We ran RPBE ΔSCF on r2SCAN+rVV10 geometries on a surface Cu atom (bonded to 8 Cu, and to O of the adsorbate; level with the adsorbate-free surface's top heavy atom; one of 6 alike) beside reacted H2O2 (split into 2 × OH (on Cu)) on clean Cu(100) (at a coverage of 0.99/nm²) (remark: other products may be lower) and found that its Cu 2p3/2 core-level binding energy relative to E$_{F}$ (calibrated against one experimental peak) is 932.37 eV and its ΔBE(Cu 2p3/2) vs. the substrate peak is -0.44 eV.